Simulation summary

Calculations on Fr2AgCl5 in P4/mmm with DFT-r2SCAN yield a formation energy per atom of -1.36 eV atom⁻¹.
With MACE-MPA-0 (machine-learned potential), we obtain for ordered Mg0.25Cd0.75Se0.25Te0.5S0.25 in Pm a formation energy per atom of -0.66 eV atom⁻¹.
Calculations on ordered Cs0.5K0.5BiO2 in C2 with DFT-r2SCAN yield a formation energy per atom of -1.45 eV atom⁻¹.
With DFT (LDA), we obtain for BaCaTiSnO6 in F-43m a formation energy per atom of -2.98 eV atom⁻¹.
Calculations on Mg2CdO3 in Immm with vdW-DF-cx yield a formation energy per atom of -2.32 eV atom⁻¹.
With DFT-PBEsol, we obtain for CrAlGa3 in R-3m a formation energy per atom of -0.12 eV atom⁻¹.
Calculations on SiAsH in P3m1 with RPA@r2SCAN yield a formation energy per atom of -0.01 eV atom⁻¹.
Calculations on Zn3SSeTe in Imm2 with DFT-r2SCAN yield a formation energy per atom of -0.76 eV atom⁻¹.
Calculations on TaCoPtZn in I-4m2 with DFT-r2SCAN yield a formation energy per atom of -0.39 eV atom⁻¹.
Calculations on Nb6VPt in Pm-3 with SG4 yield a formation energy per atom of -0.21 eV atom⁻¹.
With PET-MAD-S 1.6 (machine-learned potential), we obtain for CsZnSb in P6_3/mmc a formation energy per atom of -0.53 eV atom⁻¹.
Calculations on Rb2WO2F4 in C2/m with r2SCAN+D3(BJ) yield a formation energy per atom of -2.78 eV atom⁻¹.
With DFT-HSE06, we obtain for CaZrRhAl in F-43m a formation energy per atom of -0.47 eV atom⁻¹.
Calculations on ordered Cd0.25Zn0.75Se0.5S0.25Te0.25 in Cm with LAK (remark: doubtful: it includes the strain energy of another functional's geometry) yield a formation energy per atom of -0.81 eV atom⁻¹.
With vdW-DF-cx, we obtain for MnPbO3 in R-3 (remark: doubtful: it includes the strain energy of another functional's geometry) a formation energy per atom of -1.62 eV atom⁻¹.
Calculations on sodium bismuth sulfide in R-3m with PET-OMAD-S (machine-learned potential) yield a formation energy per atom of -0.55 eV atom⁻¹.
With PET-MAD-S 1.6 (machine-learned potential), we obtain for ordered HgS0.25Se0.25Te0.5 in P-42m a formation energy per atom of -0.21 eV atom⁻¹.
With MACE-MPA-0 (machine-learned potential), we obtain for Ge2BiGaTe5 in Cm a formation energy per atom of -0.14 eV atom⁻¹.
With MACE-MPA-0+D3(BJ) (machine-learned potential), we obtain for KIrTe2 in P6_3/mmc a formation energy per atom of -0.49 eV atom⁻¹.
Calculations on CoMgSb in F-43m with MS2 yield a formation energy per atom of -0.15 eV atom⁻¹.
Calculations on Ge3SSe5 in P3m1 with DFT (LDA) (remark: doubtful: it includes the strain energy of another functional's geometry) yield a formation energy per atom of -0.16 eV atom⁻¹.
With r2SCAN+SOC, we obtain for NbWMoSi6 in Fmm2 a formation energy per atom of -0.39 eV atom⁻¹.
With DFT-HSE06, we obtain for LiAuSi2 in P-6m2 a formation energy per atom of 0.51 eV atom⁻¹.
With r2SCAN+rVV10, we obtain for Sc2P in P4/nmm a formation energy per atom of -1.18 eV atom⁻¹.